DFT-PBEsol predicts that Al [Fm-3m] (stretched along [100], otherwise unconstrained) has a Cauchy stress at 15% tensile strain of 8.92 GPa and a Cauchy stress at 17.5% tensile strain of 9.86 GPa.
DFT-PBEsol predicts that RuSi [Pm-3m] (stretched along [111], otherwise unconstrained) has a Cauchy stress at 1% tensile strain of 2.09 GPa, a Cauchy stress at 2.5% tensile strain of 5.31 GPa, a Cauchy stress at 5% tensile strain of 10.0 GPa and a Cauchy stress at 7.5% tensile strain of 13.9 GPa.
DFT-PBEsol gives AlRu [Pm-3m] (relaxed [100] tensile loading at a fixed hydrostatic pressure of −2 GPa, stress and strain measured from equilibrium at that pressure) a Cauchy stress at 15% tensile strain of 22.7 GPa, a Cauchy stress at 16.2% tensile strain of 22.3 GPa and a Cauchy stress at 17.5% tensile strain of 21.2 GPa.
DFT (r2SCAN) predicts that Si [Fd-3m] (one-dimensional strain normal to (111), laterally clamped) has a Cauchy stress at 1.2% tensile strain of 2.44 GPa, a Cauchy stress at 3% tensile strain of 5.86 GPa, a Cauchy stress at 6% tensile strain of 10.9 GPa, a Cauchy stress at 9% tensile strain of 15.0 GPa, a Cauchy stress at 12% tensile strain of 18.2 GPa and a Cauchy stress at 15% tensile strain of 20.2 GPa.